Calculated properties

According to r2SCAN+rVV10, Pd2Te3 (R-3c) has a bulk modulus of 84 GPa. According to r²SCAN, Li4Tl3Pb (No. 139) has an ε_2^inter(0.5 eV) of 196, an ε_2^inter(0.75 eV) of 90, an ε_2^inter(1 eV) of 34, an ε_2^inter(1.25 eV) of 17, an ε_2^inter(1.5 eV) of 8.8 and an ε_2^inter(2 eV) of 3.5.